| compound | symmetry | case | functional | d<sub>min</sub>(K–As), q = -2 [angstrom] | off-center displacement of K (charge state -2) [angstrom] |
|---|---|---|---|---|---|
| ordered In<sub>0.75</sub>Al<sub>0.25</sub>As | P-43m | K-for-Al substitution (K<sub>Al</sub>), an ordered alloy | DD-RSH-CAM | 2.98 | 1.06 |